Computed values

Mn2NiAu (P4/mmm) was studied in DFT-PBE, where its formation energy equals -0.02 eV per atom.
AlCu (P-6m2, No. 187) was studied in DFT-PBE, where its formation energy equals -0.13 eV per atom. Experimentally, AlCu (η2, C2/m) has a formation enthalpy of -39.9 kJ/mol.
Within DFT-r2SCAN, GaAl5N6 (Pm) (remark: doubtful: it includes the strain energy of another functional's geometry) is found to have a formation energy of -1.42 eV per atom.
Within LAK, CaSrHf2O6 (P4/mmm, No. 123) (remark: doubtful: it includes the strain energy of another functional's geometry) is found to have a formation energy of -3.66 eV per atom.
Al2GaN3 (I4/mmm, No. 139) was studied in DFT-PBE (remark: doubtful: it includes the strain energy of another functional's geometry), where its formation energy equals -0.76 eV per atom.
Within PET-OMat-S (machine-learned potential), InAlPSb (Pmm2, No. 25) is found to have a formation energy of 0.16 eV per atom.
Within PBE+U, Mg3Ni3MnO8 (R-3m, No. 166) is found to have a formation energy of -2.13 eV per atom.
WVS4 (P-6m2) was studied in PBE+D3(BJ), where its formation energy equals -0.97 eV per atom.
Within DFT-PBEsol, Ga2NAs (P-4m2, No. 115) is found to have a formation energy of -0.17 eV per atom.
FePd3Ni3Al (P-4m2, No. 115) was studied in PET-OMat-S (machine-learned potential), where its formation energy equals -0.27 eV per atom.
CrSnO3 (R3, No. 146) was studied in DFT-PBE (remark: not the ground state), where its formation energy equals -1.57 eV per atom.
Within DFT-PBE, ScAlN2 (I41/amd, No. 141) is found to have a formation energy of -1.44 eV per atom.